Computed values

r2SCAN run on MgCrAu14 (P4/mmm) finished: per-atom electron population of the occupied Cr(3d) states = 5.0, centre of gravity of the occupied Cr 3d states with respect to the Fermi energy = -1.62 eV, per-atom electron population of the occupied Au(5d) states = 9.8, centre of gravity of the occupied Au 5d states with respect to the Fermi energy = -4.49 eV
r2SCAN+rVV10 run on Y2OBr3 (C2/m, no. 12) finished: per-atom electron population of the occupied Y(4d) states = 1.5, normalized first moment of the occupied Y 4d projected density of states about the VBM = -4.30 eV, per-atom electron population of the occupied O(2p) states = 4.9, normalized first moment of the occupied O 2p projected density of states about the VBM = -5.59 eV, per-atom electron population of the occupied Br(4p) states = 5.4, normalized first moment of the occupied Br 4p projected density of states about the VBM = -4.71 eV
r2SCAN run on Sn4InZn3Sr2 (P-4m2, no. 115) finished: per-atom electron population of the occupied Zn(3d) states = 10, centre of gravity of the occupied Zn 3d states with respect to the Fermi energy = -7.89 eV, per-atom electron population of the occupied In(5s) states = 1.2, centre of gravity of the occupied In 5s states with respect to the Fermi energy = -6.38 eV, per-atom electron population of the occupied In(5p) states = 2.3, centre of gravity of the occupied In 5p states with respect to the Fermi energy = -4.24 eV
r2SCAN+U run on NiRb3O3 (C2/m, no. 12) finished: per-atom electron population of the occupied Rb(4p) states = 5.9, normalized first moment of the occupied Rb 4p projected density of states about the VBM = -10.76 eV, per-atom electron population of the occupied Ni(3d) states = 8.0, normalized first moment of the occupied Ni 3d projected density of states about the VBM = -3.93 eV, per-atom electron population of the occupied O(2p) states = 5.2, normalized first moment of the occupied O 2p projected density of states about the VBM = -1.72 eV